Simulation summary

We ran PBEsol on Ge at the Ni position (GeNi) in tetragonal FePt2Ni (P4/mmm) (1 in every 8 substituted) and found that its N(E) within ~0.4 eV of E_F is 0.983 states/eV per atom, its spin polarization near E_F is -56.19 %, its total spin moment m_s of the cell is 35.42 μB and its largest atomic spin magnetic moment is 3.104 μB.
We ran r2SCAN on Ga substituting for Zn (4-fold site) in Sr2Zn3InAl4 (C222) (1 in 9) and found that its N(E) within ~0.4 eV of E_F is 0.303 states/eV per atom.
When Ir at the Rh position (IrRh) in tetragonal CeRh2Si2 (I4/mmm) (1 in every 10 substituted) is calculated with v2-sregTM, the N(E) within ~0.4 eV of E_F is 1.031 states/eV per atom, the spin polarization near E_F is 41.03 %, the total spin moment m_s of the cell is 3.246 μB and the largest atomic spin magnetic moment is 0.601 μB.
We ran PBEsol on Hf5ZrCO2 (Cm) and found that its N(E) within ~0.4 eV of E_F is 0.742 states/eV per atom, its isotropic shear modulus μ (Hill approximation) is 82.01 GPa, its modulus of elasticity (Hill average) is 213.6 GPa, its frequency of the highest optical mode at Γ in the computed cell is 591.7 cm⁻¹, its energy of mixing ΔE_mix (reference states: Zr6CO2 and Hf6CO2, both in space group P-31m) is -0.336 meV per atom and its Poisson's ratio (Voigt–Reuss–Hill average) is 0.302.
When a neutral Ru-on-Pt antisite defect (RuPt) (4-fold site) in tetragonal Zr2RuPt3Si4 (P-4m2) (cell size N_atoms = 30) is calculated with r²SCAN+D3(BJ)-ATM, the N(E) within ~0.4 eV of E_F is 0.460 states/eV per atom.
We ran PBEsol on Cu at the Pt position (CuPt) in L12 Pt3Sn (Pm-3m) (1 in every 24 substituted) and found that its N(E) within ~0.4 eV of E_F is 0.291 states/eV per atom.
When Bi at the Te position (BiTe) (site 2 of 3) in triclinic Zr2Ti2Se5Te3 (P1) (1 in every 9 substituted) is calculated with HSEsol, the N(E) within ~0.4 eV of E_F is 0.284 states/eV per atom.
When tetragonal Mg3Zn3B2N6 (I4mm) is calculated with PBEsol, the N(E) within ~0.4 eV of E_F is 0.123 states/eV per atom and the energy of mixing ΔE_mix (reference states: Mg3BN3 and Zn3BN3, both in space group P4/mmm) is -23.87 meV per atom.